Computed values

compound & symmetry & theory & formation energy per atom [eV/atom] \\
\hline
CdGaSr & P-6m2, hexagonal & r2SCAN meta-GGA & -0.43 \\
CePt2Be4 & P42/mnm & GGA-PBE & -0.55 \\
PNH3Cl3 & P21/m & r2SCAN+D4 & -0.64 \\
AlS6Tm3 & R3, rhombohedral & r2SCAN meta-GGA & -2.06 \\